{"formula": "MgZnBeO₃", "sg": "C2/c, monoclinic", "xc": "r²SCAN", "average volume per atom [Å3/atom]": 10.0}
{"formula": "CuP", "sg": "P1̄, triclinic", "case": "no spin", "xc": "r²SCAN+rVV10", "average volume per atom [Å3/atom]": 15.4}
{"formula": "MnRuSi", "sg": "P6̄2m, hexagonal", "case": "(303̄2) surface", "xc": "r²SCAN", "surface formation energy [J/m2]": 2.10}
{"formula": "Bi₂SiS₅", "sg": "P2₁2₁2₁, orthorhombic", "xc": "r²SCAN+rVV10", "ρ [g cm⁻³]": 4.83, "energy relative to competing phases [meV per atom]": 54, "cohesive energy Ec [eV atom⁻¹]": 3.67}